Task: estimate the Boltzmann equation in PET-MAD, on a structure that the potential relaxed and DFT didn't result for Li2B2Se5 (Cmme) (temperature: 300).
Answer: κC/(κP + κC) at 300 K (phonon BTE, ML potential) 14 %, relative contribution of four-phonon processes to the scattering of heat-carrying modes at 300 K, from the Boltzmann transport equation with a machine-learned potential 12 % and mean free path above which phonons carry half of the heat at 300 K (Boltzmann transport, machine-learned potential) 7.9 nm

Task: estimate the Boltzmann equation in PET-MAD, on a structure that the potential relaxed and DFT didn't result for CuCsTeO3 (C2/m) (temperature: 300).
Answer: κC/(κP + κC) at 300 K (phonon BTE, ML potential) 21 %, relative contribution of four-phonon processes to the scattering of heat-carrying modes at 300 K, from the Boltzmann transport equation with a machine-learned potential 21 % and mean free path above which phonons carry half of the heat at 300 K (Boltzmann transport, machine-learned potential) 6.4 nm

Q: What does Boltzmann equation in PET-MAD, on a structure that the potential relaxed and DFT didn't give for PtS (P4_2/mmc) (temperature: 300)?
A: The κC/(κP + κC) at 300 K (phonon BTE, ML potential) is 0.0 %, the relative contribution of four-phonon processes to the scattering of heat-carrying modes at 300 K, from the Boltzmann transport equation with a machine-learned potential is 11 % and the mean free path above which phonons carry half of the heat at 300 K (Boltzmann transport, machine-learned potential) is 153.9 nm.

Task: estimate the Boltzmann equation in PET-MAD, on a structure that the potential relaxed and DFT didn't result for wolframite-type GaTaO4 (P2/c) (temperature: 300).
Answer: κC/(κP + κC) at 300 K (phonon BTE, ML potential) 5 %, relative contribution of four-phonon processes to the scattering of heat-carrying modes at 300 K, from the Boltzmann transport equation with a machine-learned potential 4 % and mean free path above which phonons carry half of the heat at 300 K (Boltzmann transport, machine-learned potential) 30.4 nm

Task: estimate the Boltzmann equation in PET-MAD, on a structure that the potential relaxed and DFT didn't result for KCoO2 (P63/mmc) (temperature: 300).
Answer: κC/(κP + κC) at 300 K (phonon BTE, ML potential) 1 %, relative contribution of four-phonon processes to the scattering of heat-carrying modes at 300 K, from the Boltzmann transport equation with a machine-learned potential 16 % and mean free path above which phonons carry half of the heat at 300 K (Boltzmann transport, machine-learned potential) 26.1 nm

Task: estimate the Boltzmann equation in PET-MAD, on a structure that the potential relaxed and DFT didn't result for ZrCu2Rb2Se4 (C2/m) (temperature: 300).
Answer: κC/(κP + κC) at 300 K (phonon BTE, ML potential) 13 %, relative contribution of four-phonon processes to the scattering of heat-carrying modes at 300 K, from the Boltzmann transport equation with a machine-learned potential 12 % and mean free path above which phonons carry half of the heat at 300 K (Boltzmann transport, machine-learned potential) 15.5 nm

Task: estimate the Boltzmann equation in PET-MAD, on a structure that the potential relaxed and DFT didn't result for SrBrCl (Pnma) (temperature: 300).
Answer: κC/(κP + κC) at 300 K (phonon BTE, ML potential) 18 %, relative contribution of four-phonon processes to the scattering of heat-carrying modes at 300 K, from the Boltzmann transport equation with a machine-learned potential 16 % and mean free path above which phonons carry half of the heat at 300 K (Boltzmann transport, machine-learned potential) 6.7 nm

Task: estimate the Boltzmann equation in PET-MAD, on a structure that the potential relaxed and DFT didn't result for Hg2CaTeO6 (P2_1/c) (temperature: 300).
Answer: κC/(κP + κC) at 300 K (phonon BTE, ML potential) 21 %, relative contribution of four-phonon processes to the scattering of heat-carrying modes at 300 K, from the Boltzmann transport equation with a machine-learned potential 13 % and mean free path above which phonons carry half of the heat at 300 K (Boltzmann transport, machine-learned potential) 21.3 nm